Calculated properties

Crystal	Theory	Remark	Distance to the nearest Cu atom (at the easiest hop's saddle) [Å]	Height above the clean surface's outermost atom (at the easiest hop's saddle) [Å]	Bader charge (at the easiest hop's saddle) [e]	Magnitude of its Hirshfeld spin moment (at the easiest hop's saddle) [μB]
isolated Cu adatom on Cu(100) with 0.25 ML of Sn substituted into the surface layer	r²SCAN+rVV10	the added element's arrangement is assumed	2.23	1.42	0.03	0.00